Computed values

Q: What does HSE06 ΔSCF on r2SCAN geometries give for the Be$_{Ga}$–As$_{Ga}$ complex in cubic gallium arsenide (charge +1, atom: As with 4 As at 2.48 to 2.49 Å, part of the defect) (remark: such values missed their lab check; one k-point can split like atoms by about 0.3 eV)?
A: The core-level As 3d binding-energy shift (relative to the perfect crystal) is 2.21 eV.